Simulation summary

Compound; Symmetry; System; Theory; Remark; Result
AlN(0001) with OH (θ = 3/4) and H₂O (θ = 1/4) coadsorbed on separate top-layer Al atoms; -; Hf atom (bonded to 4 N, and to O of the surface) of intact adsorbed Hf(NMe2)4, surface coverage 1.00 nm⁻²; PBEsol ΔSCF on r2SCAN+rVV10 geometries; "not checked against measurements; the slab has an unscreened polarization field; the surface is metastable, as it has a lower form; at best metastable, as a reacted form is lower; less sure for a transition metal in a compound"; XPS chemical shift of Hf 4f7/2 with respect to Hf bonded to 4 N in TDMAHf vapor 0.03 eV
the aqueous cleavage of the Si-Si bond of Si(OH)2-Si on an edge of a ten-atom cage cut from silicon and capped with H, as on a (100) face (a cluster model of silicon) by OH⁻ with N(CH3)4⁺; -; 3 further explicit waters, etchant at 1 mol/L, its parts already together, associative path; PBE0-D3(BJ)/SMD//B3LYP-D4; "this method missed its lab check; the change with temperature is unreliable"; log10 of the reaction rate per bond in 1/s from the Eyring equation at 80 °C with the preassociated etchant complex at 1 M 3.6
Si(111), with one H on each top Si atom, after 5.2 exchanges per nm² of H for Cl; -; one impact of a neutral 50 eV Ar atom, incident along the normal, on a line that passes 1.16 Å from Cl 2.0 Å above the top and 1.16 Å from Si 0.1 Å below the top, slab at 0 K, depths below the host's highest atom, negative above it; r2SCAN molecular dynamics; "the slab is thin for this impact; one trajectory, not a mean"; "projectile depth after 0.8 fs -5.49 Å; projectile depth after 5 fs -4.84 Å; projectile depth after 9.2 fs -4.19 Å; projectile depth after 13.5 fs -3.55 Å; projectile depth after 18.1 fs -2.91 Å; projectile depth after 19.1 fs -2.78 Å"
tetragonal germanium dioxide; -; Os_Ge, most stable configuration of each charge state; DD-r2SCAN; "the spin is unsure; not checked against measurements"; "relaxation volume ΔV_rel of the +1 charge state, Fermi energy at the valence band edge 5.3 Å^3; relaxation volume at charge +1, Fermi level at the bottom of the conduction band 13.7 Å^3"
bare C54-TiSi2(001); -; "surface Si atom (bonded to 2 Si and 4 Ti, and to Ge of the adsorbate; level with the adsorbate-free surface's top heavy atom; one of 2 alike) beside reacted GeCl4 (split into Ge (on Si) and 4 × Cl (on Ti)), coverage 0.64 per nm²"; r2SCAN+rVV10; "the thin slab distorts; the surface is metastable, as it has a lower form; other products may be lower"; "min. Si-Si bond distance 2.52 Å; longest Si-Si bond distance 2.59 Å; smallest bonded Si–Ti distance 2.59 Å; largest bond length d(Si–Ti) 2.93 Å; surface–adsorbate Si–Ge bond length 2.48 Å"
fluorosilicate glass (SiOF) with 7% F (modelled as Si36F8O68); -; reaction Si-O + HBr → Si-Br + H-O of one molecule with one Si-O bond, at one 1.63 Å bond picked for a low product, with the attacked Si bonded to 4 O, and the leaving O to 2 Si at an angle of 128° to the bond; PBE0-D3(BJ) on r2SCAN+rVV10 geometries; the glass is a bond-switching model; "calculated HOMO–LUMO gap at Γ of the initial molecule-free cell 8.41 eV; calculated Eg(Γ) of the cell in the reactant complex 7.11 eV; calculated product-state energy gap of the cell at the Gamma point 7.58 eV"
4H-silicon carbide; -; Rhᵢ, 4H polytype, charge +2, spin 1/2, about Cs symmetry, nucleus: Si with 4 C at 1.85 to 1.94 Å, 2.65 Å from the atom with the most spin; PBEsol on HSE06 geometries; the isotropic part lacks core polarization; "isotropic hyperfine constant a(²⁹Si) -21.6 MHz; ²⁹Si anisotropic hyperfine parameter b (with A∥ = a + 2b) -1.60 MHz"
ZrC; Fm-3m; Rh migration by the vacancy mechanism, on Zr's site, paired with a vacancy of Zr; DFT-r2SCAN; "this method missed its lab check; a lower path may be missing"; Q at fixed vacancy concentration 3.47 eV
free-standing (111) slab of monoclinic (P21/c) Hf₀.₅Zr₀.₅O₂ with 6 cation layers; -; alternating Hf/Zr cation planes, unpassivated, 2 Y_Hf + 1 V_O per 49 Å² surface cell, dopants in the top cation layer; r2SCAN+rVV10; not checked against measurements; "mean Δ bond vector, doped vs undoped, in cation layer 1 from the dopant-side face 0.41 Å; mean Δ bond vector, doped vs undoped, in cation layer 2 from the dopant-side face 0.18 Å; mean Δ bond vector, doped vs undoped, in cation layer 3 from the dopant-side face 0.04 Å; mean Δ bond vector, doped vs undoped, in cation layer 4 from the dopant-side face 0.01 Å; mean Δ bond vector, doped vs undoped, in cation layer 5 from the dopant-side face 0.00 Å; mean Δ bond vector, doped vs undoped, in cation layer 6 from the dopant-side face 0.00 Å"
ordered Mg0.5Zn0.5O; Pmc21, No. 26; K incorporated on the Zn sublattice, alloy with an ordered atomic arrangement; DFT-HSE06; not checked against measurements; 300 K emission peak width (FWHM) for capture of a CBM electron by the 0 charge state 0.63 eV
beta-gallium oxide; -; V_O–C_O pair, first O site 4-coordinate by Ga, mean 2.01 Å, second O site 3-coordinate by Ga, mean 1.87 Å, spin-only moments 1 μB (charge -1) and 0 μB (charge -2), charge -1 in a higher-lying local minimum; HISS; "one charge is never the lowest (negative U); such barriers missed their lab check, and real ones can be far lower"; "electron capture barrier Eb (classical, CCD, initial charge state q = -1) 0.01 eV; Eb (Marcus), electron capture, q = -1 0.02 eV"
the aqueous conversion of [Hf(C3H6NO3)(OH)3(H2O)] (distorted octahedral, singlet, ligand bound by 1 alcohol O and 1 carboxyl O, protonated at amine N) to [Hf(C3H6NO3)(OH)3(H2O)] (octahedral, singlet, ligand bound by 1 amine N and 1 carboxyl O, protonated at alcohol O); -; ligand, in any protonation state: L-serinate; r2SCAN-D4/SMD//B3LYP-D4 with no outer waters; not checked against measurements; standard Gibbs energy difference (products − reactants) at 25 °C -12.0 kJ/mol
the reaction cyclo[CH(O)CHCHCHCHCH]* → cyclo[CCHCH(O)CHCHCH]* + H* on W(110); -; -; optB88-vdW//rev-vdW-DF2; not checked against measurements; reaction energy with each species adsorbed separately -0.44 eV
α-gallium nitride; -; Nᵢ–B_Ga pair, charge -1, Cs symmetry, local vibrational mode: the 10th highest of 10, in a phonon gap; DFT-r2SCAN; its lab check passed, but had no case like this; "mode frequency (harmonic) 369 cm⁻¹; harmonic local-mode frequency with boron-10 substituted for the defect's boron-11 atom 370 cm⁻¹; ν̃_harm (¹⁴N → ¹⁵N at the defect's N) 367 cm⁻¹"
amorphous SiO2 with 1.4 free OH per nm²; -; "etch step (*O)2SiF2 + HF(g) + NH3(g) → (*O)SiF3 + *OH + NH3(g) (HF breaking the Si-O back bond, with NH3 as the proton's relay; once the site has reacted with 1 HF), at the Si that starts bonded to F at 1.58, F at 1.58, O at 1.59 and O at 1.60 Å, whose 1.60 Å bond breaks, 1.45 nm² cell"; HSE06-D3(BJ)//r2SCAN+rVV10 with a ωB97M-V cluster correction; "not checked against measurements; one patch of a glass that a learned potential made; one site of one small amorphous model; the surface is metastable, as it has a lower form"; "E_rxn (non-interacting products minus non-interacting reactants) -0.36 eV; reaction energy before product desorption (relative to isolated reactants) -0.98 eV"
Si₂N₂O with an amorphous structure; -; reaction Si-O + H2S → Si-SH + H-O of one molecule with one Si-O bond, one representative site, d(Si–O) = 1.64 Å, ∠Si–O–Si = 114°, attacked Si bound to 1 O + 3 N, leaving O to 2 Si; rev-vdW-DF2 on r2SCAN+rVV10 geometries; "not checked against measurements; a learned potential made the glass; other bonds change too"; energy of the molecular precursor state relative to the gas-phase molecule plus the empty glass 1.54 eV
a-GaZnO (Ga:Zn = 1:5); -; O atom (neighbours Ga at 1.84 Å (which has 4 O), Zn at 1.88 Å (4 O), Zn at 1.91 Å (4 O)), no defects, quench #4, broadening = 1 eV, energy calibrated to expt. ZnO peak; LAK with a full core hole on r2SCAN geometries; "such values missed their lab check; a learned potential made the glass"; "O K-edge XANES onset energy at σ = 0.25 Mb 532.09 eV; spectral centroid Ec of the oxygen K-edge absorption in the range 528 to 548 eV 538.62 eV; energy position E_max of the only O K-edge XAS maximum 536.6 eV"
H/Si₀.₅Ge₀.₅(100)-(2×1) with two H per dimer, one on each atom; -; "C atom (in C9H21O3Ti; bonded to 3 H and C; one of 6 alike) of the adsorbed product of the step Si-H* + Ti(OiPr)4 → Si-Ti(OiPr)3* + iPrOH, surface coverage 0.82 nm⁻²"; HSE06 ΔSCF on r2SCAN+rVV10 geometries; "its lab check passed, but had no case like this; one random arrangement of the alloy; the product may have lower forms"; EB(C 1s) (adsorbate-free surface E_vac = 0, calibrated to one experimental line) 289.85 eV
monoclinic ZrO₂(1̄11) hydroxylated to 4.5 bridged OH groups/nm²; -; C atom (bonded to 2 H and 2 C) of intact adsorbed EtCOOH, surface coverage 0.75 nm⁻²; r2SCAN+rVV10; "at best metastable, as a reacted form is lower; a bond of the surface opens"; "smallest bonded C–H distance 1.09 Å; largest bond length d(C–H) 1.10 Å; min. C-C bond distance 1.50 Å; longest C-C bond distance 1.52 Å; z − z(top heavy atom of the adsorbate-free surface) 2.6 Å"
hydrogen-free silicon oxycarbide glass with 9 atomic percent carbon (simulated as Si₄₂C₁₀O₆₄); -; reaction Si-C + H2S → Si-SH + H-C of one molecule with one Si-C bond, reacted structure, one 1.93 Å bond chosen as representative, attacked Si (2 O, 2 C), leaving C (4 Si, at 108°, 111° and 127° to the bond); r2SCAN+rVV10; the glass is a bond-switching model; "Bader charge on the attacked Si atom 2.99 e; net Bader charge on the departing C -2.12 e; partial charge (Bader) on the molecule's S -0.61 e; net atomic charge of the transferred H from Bader analysis 0.05 e"
indium oxide (In₂O₃); Ia3̄; bixbyite structure, uniaxial tension along [111], other stresses relaxed; DFT-PBEsol; "not checked against measurements; earlier instabilities weren't tested"; engineering tensile strain at peak stress 12.5 %
outward hopping of N atoms at the NiAl(110) surface with Al/Ni termination; -; most weakly bound atom of a 10.0 atoms/nm² N adlayer (7 per cell), the rest remaining adsorbed, from its most stable site at a depth of 2.15–4.3 Å to its most stable subsurface site within 2.15 Å of the surface; r2SCAN+rVV10 + harmonic transition-state theory on rescaled rev-vdW-DF2 geometries and vibrations; "not checked against measurements; the layer reconstructs the surface, and other reconstructions may be lower"; "log₁₀ k (T = 200 °C, k in s⁻¹) 12.6; log₁₀ k (T = 300 °C, k in s⁻¹) 12.6; log₁₀ k (T = 400 °C, k in s⁻¹) 12.7"
single free-standing layer of hexagonal BN; -; one impact of a neutral 35 eV Ar atom, incident along the normal, aimed at a point 0.1 Å from the middle of the widest gap between the top atoms, on a line that passes 1.35 Å from N at the top and 1.38 Å from B at the top, slab at 0 K; r2SCAN molecular dynamics; one trajectory, not a mean; "maximum depth d_max of Ar below the topmost host atom (negative above it) -0.28 Å; r_min(projectile–B) over the trajectory 1.72 Å; r_min(projectile–N) over the trajectory 1.85 Å; highest single-atom boron recoil energy in the target 2.21 eV; highest single-atom nitrogen recoil energy in the target 4.27 eV"
cubic yttrium oxide; -; V_Y–N_O pair, charge -1, spin 1/2, on the Y site with 6 O at a mean 2.28 Å, about C1 symmetry, nucleus: Y with 6 O at 2.22 to 2.37 Å, 3.31 Å from the atom with the most spin; DD-PBE0 on HSE06 geometries; this charge is never the stable one; net spin within the atom's Voronoi cell 0.003 electrons
Os_1 on Rh(110); -; -; r2SCAN+rVV10; "this method missed its lab check on barriers; functionals disagree on its spin; the slab's magnetism may be an artefact"; "lowest hopping diffusion barrier 0.585 eV; adatom migration barrier for hopping in the second most favorable direction 1.950 eV; surface exchange barrier 0.543 eV"
amorphous GeSe; -; reaction Ge-Ge + H2O → Ge-OH + H-Ge of one molecule with one Ge-Ge bond, at one 2.65 Å bond picked for a low transition state, with the attacked Ge bonded to 2 Se and 2 Ge, and the leaving Ge to 2 Se and 2 Ge at angles of 99°, 108° and 140° to the bond; r2SCAN+rVV10; "not checked against measurements; a learned potential made the glass"; energy of the molecular precursor state relative to the gas-phase molecule plus the empty glass 0.04 eV
the reaction Cu(CH3N(CH3)CH2C(CH3)O)(dmap)* → Cu(dmap)* + CH3N(CH3)CH2C(CH3)O* on Al/Cu-terminated η2-CuAl(001) (axes b < c < a); -; dmap: 1-dimethylamino-2-propoxide; r2SCAN+rVV10//rev-vdW-DF2; this method puts whole depositions too far uphill; reaction energy with each species adsorbed separately -1.03 eV
SiMe3(NMe2) adsorbed on bare ZrN(100); -; molecular adsorption, coverage 0.73 nm⁻²; vdW-DF2; the same calculation in r2SCAN+rVV10 missed its lab check; ΔE_ads (negative means binding) -0.91 eV
Cl diffusion along the Σ13 (320)[001] symmetric tilt grain boundary in fcc Cu; -; -; RPBE; the same calculation in r2SCAN missed its lab check; "sum of migration energy along [001] and any defect formation energy 0.98 eV; sum of migration energy along [23̄0] and any defect formation energy 1.32 eV"
In-Ga-Zn oxide (amorphous, 3:2:1 metal atomic ratio); -; "O atom (bonded to 4 In; 3.26 Å from the defect) at interstitial H (charge -1; as a hydroxyl; nearest metals In at 2.6 Å, Ga at 2.6 Å, In at 2.6 Å, In at 2.6 Å and Ga at 2.9 Å)"; DFT-r2SCAN; "such values missed their lab check; a learned potential made the glass; it may ionize in a larger cell; metals trap two of the electrons, and in HSE06 such forms are almost never as stable as charge +1"; "¹⁷O quadrupolar coupling constant C_Q -1.53 MHz; quadrupolar asymmetry 0.87"
a-GaZnO (Ga:Zn = 5:1); -; "O atom (bonded to 3 Ga; 2.82 Å from the defect) at an O vacancy (charge 0; the missing O was bonded to 3 Ga; nearest metals Ga at 1.5 Å, Ga at 1.7 Å, Ga at 2.4 Å, Ga at 3.1 Å and Ga at 3.4 Å)"; LAK on r2SCAN geometries; "such values missed their lab check; a learned potential made the glass"; ¹⁷O quadrupolar coupling constant C_Q 3.30 MHz
zinc blende Al0.67Sc0.33N with Si on 4.17% of the cation sites and C on 4.17% of the anion sites; -; stress-free, one quasi-random Al30Sc16Si2C2N46 cell; r2SCAN+rVV10; not checked against measurements; lattice constant a 4.530 Å